According to RPBE on rescaled r2SCAN geometries, CoSi (P2₁3, #198) (remark: not checked against measurements) has an area-normalized bulk ballistic conductance G_bal/A along [111] at 300 K of 0.0771 ×10¹⁵ S/m². According to PBEsol on rescaled r2SCAN geometries, AlRh (Pm3̄m, #221) (remark: not checked against measurements) has an area-normalized bulk ballistic conductance G_bal/A along [010] at 300 K of 0.482 ×10¹⁵ S/m². According to DFT-r2SCAN, NbP (I4₁md, #109) (remark: not checked against measurements) has an area-normalized bulk ballistic conductance G_bal/A along [001] at 300 K of 0.0253 ×10¹⁵ S/m². According to DFT-r2SCAN, Al (Fm3̄m, #225) (remark: not checked against measurements) has an area-normalized bulk ballistic conductance G_bal/A along [111] at 300 K of 1.41 ×10¹⁵ S/m². At the PBEsol on rescaled r2SCAN geometries level, NbSi2 (P6222) (remark: not checked against measurements) shows an area-normalized bulk ballistic conductance G_bal/A along [112̄0] at 300 K of 0.360 ×10¹⁵ S/m². According to DFT-r2SCAN, RuAl (Pm-3m) (remark: not checked against measurements) has an area-normalized bulk ballistic conductance G_bal/A along [110] at 300 K of 1.36 ×10¹⁵ S/m². According to RPBE on rescaled r2SCAN geometries, NTi (Fm3̄m, #225) (remark: not checked against measurements) has an area-normalized bulk ballistic conductance G_bal/A along [11̄0] at 300 K of 1.23 ×10¹⁵ S/m². At the PBEsol + non-self-consistent spin-orbit coupling on rescaled r2SCAN geometries level, Nb (Im3̄m, #229) (remark: not checked against measurements) shows an area-normalized bulk ballistic conductance G_bal/A along [12̄1] at 300 K of 1.92 ×10¹⁵ S/m². At the PBEsol on rescaled r2SCAN geometries level, Ta (Im3̄m, #229) (remark: not checked against measurements) shows an area-normalized bulk ballistic conductance G_bal/A along [101̄] at 300 K of 1.79 ×10¹⁵ S/m². At the RPBE on rescaled r2SCAN geometries level, Mo₂N (I4₁/amd, #141) (remark: not checked against measurements) shows an area-normalized bulk ballistic conductance G_bal/A along [11̄1̄] at 300 K of 0.894 ×10¹⁵ S/m². According to PBEsol on rescaled r2SCAN geometries, AlPt (P2₁3, #198) (remark: not checked against measurements) has an area-normalized bulk ballistic conductance G_bal/A along [001] at 300 K of 0.209 ×10¹⁵ S/m². At the RPBE on rescaled r2SCAN geometries level, PtSi (Pnma, #62) (remark: not checked against measurements) shows an area-normalized bulk ballistic conductance G_bal/A along [010] at 300 K of 0.425 ×10¹⁵ S/m². According to PBEsol + non-self-consistent spin-orbit coupling on rescaled r2SCAN geometries, AlMo₃ (Pm3̄n, #223) (remark: not checked against measurements) has an area-normalized bulk ballistic conductance G_bal/A along [001] at 300 K of 0.554 ×10¹⁵ S/m².